R3m InGaZnO4 with 11.1% of the In atoms replaced by Lu (1.4×10²¹ cm⁻³), periodically doped crystal, Ga and Zn segregated by layer, neutral dopants, cell held at the pristine r2SCAN size and shape, no spin-orbit interaction by HSE06 on r2SCAN geometries (remark: not checked against measurements) → number of free carriers per dopant in the host's bands 0.00, calculated band gap of the undoped host 2.995 eV, calculated gap between the doped cell's filled and empty bands (at the sampled k-points) 3.122 eV
diamond-structure Si (Fd-3m) in which Sn replaces 1.85% of the atoms (N_Sn = 9.2×10²⁰ cm⁻³), periodically doped with neutral impurities, r2SCAN cell parameters from before doping, excluding SOC by HSE06 on r2SCAN geometries (remark: not checked against measurements) → number of free carriers per dopant in the host's bands 0.00, calculated band gap of the undoped host 1.149 eV, calculated gap between the doped cell's filled and empty bands (at the sampled k-points) 1.085 eV